Calculated properties

A15 Ti3Ir / PET-MAD-S 1.6 (machine-learned potential) / lowest zone-centre optic mode frequency (negative when imaginary): 121.2 cm^-1
R8 Ge (space group R-3), -2.25% biaxial strain in the (11-20) plane / GFN1-xTB (tight binding) / electronic DOS in a window of about ±0.2 eV centered on the Fermi energy: 0.096 states/eV per atom / strain-induced change in total energy: 8.110 meV atom⁻¹ / average of the two in-plane principal stresses (tension taken as positive): -2.611 GPa
vacancy-ordered double perovskite cesium hafnium chloride / DFT-PBE / lowest zone-centre optic mode frequency (negative when imaginary): 31.87 cm^-1 / mean electronic dielectric constant ε∞: 2.695 / long-wavelength index of refraction (isotropic average): 1.642 / double refraction (ne − no): 0.000
Mg4SeTe3 (space group Cm) / DFT-PBE / unit-cell parameter a: 16.61 Å / b-axis length: 4.518 Å / c-axis length: 7.813 Å / crystal density: 3.586 g/cm³ / average nearest-neighbour interatomic distance: 2.709 Å / β angle of the conventional unit cell: 118.0 deg
GeCSi6 (space group Cm), -3.6% biaxial strain in the (100) plane, other dimensions held / DFT-r2SCAN / electronic DOS in a window of about ±0.2 eV centered on the Fermi energy: 0.089 states/eV per atom / strain-induced change in total energy: 38.96 meV atom⁻¹ / average of the two in-plane principal stresses (tension taken as positive): -10.18 GPa
barium aluminum tantalate (Ba2AlTaO6) (space group P4/mmm), +1% biaxial strain in the (001) plane / MACE-MPA-0 (machine-learned potential) / strain-induced change in total energy: 2.246 meV atom⁻¹ / average of the two in-plane principal stresses (tension taken as positive): 2.654 GPa
Ta2NbMoC4 (space group R3m) / PET-OMat-S (machine-learned potential) / lowest zone-centre optic mode frequency (negative when imaginary): -59.72 cm^-1
In2B2P3As (space group Pmm2) / PET-MAD-S 1.6 (machine-learned potential) / average volume per atom: 18.4 Å³ per atom
TaNb3N4 (space group C2), +0.75% shear strain between [100] and [001] / rVV10 / computed lowest direct band-gap energy E_dir: 0.676 eV
Hf2ZrGeO8 (space group Cm), on the lattice of Hf2TiGeO8 / DFT-PBEsol / computed lowest direct band-gap energy E_dir: 4.185 eV
Cs2LiFeF6 (space group P-3m1) / HSEsol / computed band gap: 4.95 eV
HfZrTi2N4 (space group Pmmm), -0.8% biaxial strain in the (010) plane / DFT-r2SCAN (remark: without LO-TO splitting) / highest optical phonon frequency at Γ: 640 cm^-1